When a sheet of ZrS2Br2 is calculated with HSE06, the conduction band minimum below the vacuum level is 4.31 eV.
When a hexagonal Ge3La2Mg6(10-10) slab (P-62m, hexagonal) (7.1 Å thin film) is calculated with r2SCAN (remark: doubtful), the average DOS within approximately ±0.2 eV of the Fermi level is 0.361 states/eV per atom.
We ran PBEsol on trigonal Cu2IrRu3 (P-3m1, trigonal) and found that its ΔHf is 0.14 eV/atom.
When a neutral At vacancy defect (Vac_At) (next to 1 Mg and 2 Sn) in a sheet of At4MgSn (36-site supercell, all Δμ = 0 relative to the elemental phases) is calculated with r2SCAN+rVV10 (remark: doubtful: it includes the strain energy of another functional's geometry), the formation enthalpy is 2.25 eV.
When a Ta dopant on a Zr site (Ta_Zr) (site 1 of 2) in hexagonal C2GaZnZr4 (P-6m2, hexagonal) (1 out of 16) is calculated with PBEsol, the ΔE_sub is 0.08 eV.
When a tetragonal Fe4NiPt5(110) slab (P4/mmm, tetragonal) (7.6 Å thin film) is calculated with HSE06, the vacuum work function is 4.69 eV.
When a (001) film of Hf2Pd2Au (about 10 Å thick (on the ordered crystal's own axes), with Ag for the outermost Au) is calculated with HISS, the average DOS within approximately ±0.2 eV of the Fermi level is 0.486 states/eV per atom.
We ran AM05 on an orthorhombic CRb(010) slab (Pnma, orthorhombic) (4.7 Å thin film) (remark: doubtful: it includes the strain energy of another functional's geometry) and found that its surface energy is 0.16 J m⁻².
We ran rVV10 on a 2D form of monoclinic BiHO6Se2 (Cc, monoclinic) (2-layer-thick film) (remark: doubtful) and found that its IP is 5.61 eV.
We ran r2SCAN+D3(BJ) on monoclinic Mo2SSe2Te (Cm, monoclinic) and found that its electron effective mass is 0.62 m0.
We ran HSE06 on a Ge dopant on a Mo site (Ge_Mo) in trigonal MoP (P3m1, trigonal) (1 out of 18) and found that its average DOS within approximately ±0.4 eV of the Fermi level is 0.324 states/eV per atom.
We ran LAK on VSn2PtS7Te (Cm) and found that its net spin moment is 0.13 μ_B/atom.
We ran r2SCAN on orthorhombic Ir10MoV (Imm2, orthorhombic) and found that its ρ is 20.10 g cm⁻³, its average nearest-neighbor distance is 2.684 Å, its lattice parameter a is 8.235 Å, its lattice constant b is 8.729 Å, its c lattice constant is 4.756 Å and its mean nearest-neighbour (NN) distance of molybdenum for a coordination number of 12 is 2.732 Å.
When the (100) surface of W3Al8 (C2/m) (13.4 Å film) is calculated with HSE06, the vacuum work function is 4.11 eV.
We ran HSE06 on a thin (100)-oriented layer of MgSbZr (approximately 11 Å thick, indexed in the ordered unit cell, with In on the outermost Mg sites) and found that its average DOS within approximately ±0.2 eV of the Fermi level is 0.403 states/eV per atom.
When a Cu dopant on a Ni site (Cu_Ni) (site 3 of 4) in tetragonal GaNi9Sc2 (P4/mmm, tetragonal) (1 out of 36) is calculated with r2SCAN+rVV10, the average DOS within approximately ±0.4 eV of the Fermi level is 0.614 states/eV per atom, the spin polarisation near the Fermi level is -49.90 %, the net spin magnetization integrated over the cell is 7.393 μB and the max. atomic spin moment ms is 0.444 μB.
We ran r2SCAN on a tetragonal N2TeU2(101) slab (I4/mmm, tetragonal) (3.7 Å thin film) (remark: doubtful: it includes the strain energy of another functional's geometry) and found that its surface energy is 1.08 J m⁻².
We ran HSE06+D3(BJ) on neutral antisite W on the Mo sublattice (W_Mo) (site 2 of 2) in monoclinic Mo2S8TaW (Pm, monoclinic) (24-atom supercell) and found that its average DOS within approximately ±0.4 eV of the Fermi level is 0.162 states/eV per atom.
When a tetragonal Co4RuZr5(101) slab (P4/mmm, tetragonal) (9.3 Å thin film) is calculated with HSE06, the vacuum work function is 3.91 eV.
We ran r2SCAN on a thin (010)-oriented layer of MnPdTe4 (~8 Å slab cut parallel to {11-20} of the hexagonal parent structure, with Fe occupying the outermost Mn sites) and found that its vacuum work function is 4.79 eV.
We ran HLE17 on a Mo dopant on a P site (Mo_P) in tetragonal CuN2P (I-42d, tetragonal) (25% Mo substitution) and found that its net spin magnetization integrated over the cell is 1.001 μB.
When a Cr dopant on a Fe site (Cr_Fe) in hexagonal Fe3Mn (P63/mmc, hexagonal) (1 out of 18) is calculated with PET-OMat-S (machine-learned potential), the ΔE_sub is 0.29 eV.
When a tetragonal Nb2Si2Ta(101) slab (P4/mbm, tetragonal) (12.3 Å thin film) is calculated with HSE06 (remark: doubtful: it includes the strain energy of another functional's geometry), the surface energy is 2.71 J m⁻².
We ran r2SCAN on a scheelite-type O4VY(101) slab (I41/a, tetragonal) (13.7 Å thin film) and found that its calculated bandgap is 3.34 eV. As measured, bulk O4VY (I41/amd) has a band gap of 3.7 eV (host lattice of activated phosphor).